Computed values

TlCoF5 (No. 15)
functional: HSE06
calculated least direct gap: 2.02 eV
calculated band gap with spin-orbit coupling: 2.04 eV

WPd5Au4 (No. 123)
functional: r²SCAN
electrons per atom (filled shells, W 5d): 4.8
band centre from the Fermi level (filled shells, W 5d): -2.97 eV
electrons per atom (filled shells, Pd 4d): 9.3
band centre from the Fermi level (filled shells, Pd 4d): -2.62 eV
electrons per atom (filled shells, Au 5d): 9.7
band centre from the Fermi level (filled shells, Au 5d): -4.13 eV

BaMg3TiN4 (No. 8)
functional: r²SCAN
elastic constant (C11): 181 GPa
elastic constant (C12): 84.7 GPa
elastic constant (C13): 59.7 GPa
elastic constant (C22): 220 GPa
elastic constant (C23): 79.1 GPa
elastic constant (C33): 186 GPa

K4Y3ScO8 (No. 166)
functional: r2SCAN + spin-orbit coupling
r2SCAN gap with the coupling: 4.34 eV